First-principles data

Calculations on Sb2S2Te (R-3m) with HSE06+D3 yield a computed energy gap of 1.28 eV.
With HISS+SOC, we obtain for the (10-10) surface of ScPtNiGa intermetallic (P6_3mc) (film thickness 10.8 Å) a DOS within ~0.2 eV of EF of 0.373 states/eV per atom.
Calculations on the ε-FeSi-type nickel monosilicide (0 0 1) surface (film thickness 8.9 Å) with DFT (PBEsol) yield a DOS within ~0.2 eV of EF of 0.313 states/eV per atom.
Calculations on the (1 1 0) surface of V4Fe5Ga intermetallic (P4/mmm) (film thickness 6.0 Å) with MS-PBEl (remark: doubtful: it includes the strain energy of another functional's geometry) yield an E_surf of 2.48 J/m2.
Calculations on the (1 0 0) surface of TiIrAu intermetallic (C2/m) (film thickness 17.4 Å) with optB88-vdW yield a DOS within ~0.2 eV of EF of 0.830 states/eV per atom.
Calculations on the neutral V_Mg defect in MgAgSn intermetallic (I4/mmm) (30-atom supercell, elemental reference states) with DFT-LDA (remark: doubtful: it includes the strain energy of another functional's geometry) yield an energy of formation of 1.26 eV.
With HSE06 hybrid DFT, we obtain for the (100) surface of MnVSb2O8 (Cmmm) (9.7 Å film) (remark: doubtful: it includes the strain energy of another functional's geometry) an E_surf of 1.45 J/m2.
With DFT (PBEsol), we obtain for UCuAs2 (uranium copper arsenide) (P4/nmm) a DOS within ~0.4 eV of EF of 1.532 states/eV per atom, an electron spin polarization in an energy window around EF of 74.71 % and a maximum local spin moment of 1.870 μB.
Calculations on the (1 1 0) surface of Sc4TiN5 (scandium titanium nitride) (I4/mmm) (film thickness 6.6 Å) with PET-OMAD-S (machine-learned potential) yield an E_surf of 1.34 J/m2.
Calculations on the neutral V_Mg defect (10-fold site) in Mg10LaPd2 intermetallic (P-1) (26-atom supercell, elemental reference states) with mBEEF (remark: doubtful: it includes the strain energy of another functional's geometry) yield an energy of formation of 0.92 eV.
Calculations on the Nb_S defect in sulfur trioxide (P2_1/c) (on 1 of 8 sublattice sites) with r²SCAN+D3(BJ) yield an a-axis lattice constant of 6.065 Å, a cell length b of 4.253 Å, a c-axis length of 9.162 Å, an average of the 2 shortest interatomic distances from the doping site of 1.774 Å and a relative change in volume per atom of 6.207 %.
With mBEEF, we obtain for Se substituting for N (next to 1 Al, 2 Ga and 1 Sc) in ScGa2AlN4 (Amm2) (1 in 16) (remark: doubtful: it includes the strain energy of another functional's geometry) a substitution energy E_sub of 3.31 eV.
With HSE06 hybrid DFT, we obtain for the (100) surface of YTi2Co2 (I4/mmm) (4.1 Å film) a DOS within ~0.2 eV of EF of 0.462 states/eV per atom.
Calculations on an atomically thin sheet of WSnS4 (tungsten tin sulfide) (Pmmn) (2-layer slab) with r²SCAN+rVV10 yield a DOS within ~0.2 eV of EF of 0.256 states/eV per atom.
With HSE06 hybrid DFT, we obtain for Cu substituting for Ir (4-fold site) in Mg2MnIr5B2 (P4/mbm) (1 in 20) (remark: not the ground state) a substitution energy E_sub of 1.17 eV.
Calculations on AuAlGeSe4 (C2) with DFT (PBEsol) yield a volume per atom of 24.1 A^3/atom.
With MACE-MPA-0 (machine-learned potential), we obtain for YZrCu4Si4 (P4/mmm) a c44 of 83.50 GPa and a Hill-averaged Poisson ratio of 0.274.
With MACE-MPA-0 (machine-learned potential), we obtain for the Bi_Sb defect in Sc4SbTe3 (Cmmm) (on 1 of 4 sublattice sites) a substitution energy E_sub of 0.70 eV.
With DFT (PBEsol), we obtain for the neutral V_In defect (9-fold site) in Y3AgIn5 intermetallic (P31m) (supercell of 27 atoms) a DOS within ~0.4 eV of EF of 0.465 states/eV per atom.
Calculations on the (11-20) surface of NaMgCuF6 (sodium magnesium copper fluoride) (P312) (film thickness 7.7 Å) with DFT (PBEsol) yield an E_vac − E_VBM of 8.07 eV.
With HSE06 hybrid DFT, we obtain for the (1 0 0) surface of Ca3Mg2Al7 intermetallic (C2/m) (film thickness 4.6 Å) (remark: doubtful: it includes the strain energy of another functional's geometry) an E_surf of 0.86 J/m2.
Calculations on the (0 0 1) surface of VMo2 intermetallic (C2/m) (film thickness 8.7 Å) with PET-MAD-S 1.6 (machine-learned potential) yield an E_surf of 3.01 J/m2.
With r2SCAN meta-GGA, we obtain for ordered Ta0.5Nb0.5W (P4/mmm) a DOS within ~0.2 eV of EF of 0.702 states/eV per atom and a ⟨vF⟩ of 6.560 10⁵ m/s.
Calculations on In substituting for Cd in CdAt2 (C2/m) (1 in 12) with rVV10 yield an a-axis lattice constant of 7.671 Å, a cell length b of 4.427 Å, a c-axis length of 7.468 Å, an average of the 6 shortest interatomic distances from the doping site of 3.216 Å and a relative change in volume per atom of -0.112 %.
With HSEsol, we obtain for the Al_Si defect (next to 6 Pd and 3 Zr) in ZrPdSi (zirconium palladium silicide) (P31m) (on 1 of 9 sublattice sites) a DOS within ~0.4 eV of EF of 0.362 states/eV per atom.
Calculations on the CaMnOS (1 0 0) surface (Cmc2_1) (film thickness 5.6 Å) with r²SCAN+rVV10 (remark: not the ground state) yield a magnetic moment of 1.25 Bohr magnetons per atom.
With MACE-MPA-0 (machine-learned potential), we obtain for ordered BaCu2Te1.25Se0.75 (Pm) a ΔHf of -0.80 eV/atom.
Calculations on Tl2MnBr6 (thallium manganese bromide) (Fm-3m) with r²SCANh yield a maximum local spin moment of 3.322 μB.
With r²SCAN+D3(BJ), we obtain for Hf substituting for Y in YRhH6 (R-3m) (1 in 8) a substitution energy E_sub of 3.12 eV.
Calculations on the (010) surface of ZrPd2Si2 (Cmc21) (11.2 Å film) with rev-vdW-DF2 yield a computed energy gap of 0.00 eV.
With HSE06 hybrid DFT, we obtain for the (1 1 0) surface of CaPtP (calcium platinum phosphide) (P2_13) (film thickness 8.7 Å) (remark: doubtful: it includes the strain energy of another functional's geometry) an E_surf of 0.95 J/m2.
Calculations on the (010) surface of TiMoTaC3 (C2/m) (4.6 Å film) with r2SCAN meta-GGA yield an E_surf of 3.53 J/m2.